## ZnIn2SnO6 (No. 146), holes
HSE06 + spin-orbit coupling results
thermopower S with 1e+18 carriers/cm³ at 600 K: 870 μV K⁻¹
thermopower S with 1e+19 carriers/cm³ at 600 K: 672 μV K⁻¹
thermopower S with 1e+20 carriers/cm³ at 600 K: 474 μV K⁻¹
thermopower S with 1e+21 carriers/cm³ at 600 K: 276 μV K⁻¹